Compound; Symmetry; Case; Theory; Remark; Result; measured
Ga2InScO6; No. 164; -; SevenNet-l3i5 (machine-learned potential); -; bulk modulus K 171 GPa; -
ordered TiGe0.25Si1.75; No. 5; neutral O in an interstitial position (O_i), 24-atom cell, from the pure elements; PBEsol; -; ΔEf -0.99 eV; -
Zn2MgO3; No. 119; neutral vacant Mg site (Va_Mg), under -2.4% of biaxial strain in the (001) plane, 30-atom cell, from the pure elements; RPBE; doubtful: it includes the strain energy of another functional's geometry; ΔEf 7.52 eV; -
ordered Mg0.25Cd0.5Zn0.25S; No. 156; (11-20)-oriented surface, 8.0 Å film; HSE06@PBE; -; theoretical direct band gap 3.276 eV; -
trirutile-type TiLi2F6; -; -; r2SCAN; -; theoretical E_gap 5.11 eV; -
AgKSiO3; No. 15; (001)-oriented surface, 10.0 Å film; PBE0@PBE; -; IP 5.43 eV; -
AlB2-type YB2; No. 191; -; optB88-vdW; -; theoretical E_gap 0.00 eV; band gap 0 eV (metallic, no gap)
HfZrN2; P4/mmm; neutral Zr-on-Hf antisite, under -0.8% of biaxial strain in the (001) plane, 32-atom cell, from the pure elements; PET-OMat-S (machine-learned potential); -; ΔEf -0.05 eV; -
Ca6AsNSb2; No. 225; -; PBEsol; -; formation energy from the elements -1.06 eV/atom; -
TiHf2N3; No. 71; (001)-oriented surface, 14.0 Å film; MACE-MPA-0 (machine-learned potential); -; E_surf 2.46 J/m2; -
Al6PSb2As3; Pm; -; HSE06@PBE; -; theoretical E_gap 1.36 eV; -
HfSTe; No. 156; isolated sheet, 3 layers; r2SCAN+rVV10+SOC; doubtful; E_vac − EF 4.84 eV; -
ordered Cs0.25K0.75Cl; No. 221; -; PBE; -; effective mass of electrons 0.46 mₑ; -
PtTe; No. 166; (10-11)-oriented surface, 13.5 Å film; PBEsol; -; E_surf 0.91 J/m2; -
SiGe; C2/c; (001) surface, 9.6 Å film, hydrogen-capped; PBEsol; -; surface energy referenced to the bulk and molecular H2 0.274 J/m2; -
SnSiO4; I41/amd; -; PET-MAD-S 1.6 (machine-learned potential); -; cell volume per atom 10.6 Å^3/atom; -